At the LAK with a full core hole on r2SCAN geometries level, an O atom (neighbours Zn at 1.89 Å (which has 4 O), Zn at 2.03 Å (4 O), Zn at 2.04 Å (3 O), In at 2.45 Å (6 O); 2.59 Å from the defect) at an O vacancy (charge 0; the missing O was bonded to 1 In and 3 Zn; nearest metals Zn at 1.6 Å, Zn at 1.8 Å, In at 1.9 Å, Zn at 2.5 Å and Ga at 3.3 Å) in amorphous InGaZnO4 (1 eV broadening, energy scale calibrated to ZnO's measured peak) (remark: not checked against measurements; a learned potential made the glass) shows an oxygen K-edge photoabsorption cross section at peak 1 of 2 of 1.00 Mb and an O K-edge XANES peak height (absolute cross section, 2nd of 2 peaks) of 0.72 Mb.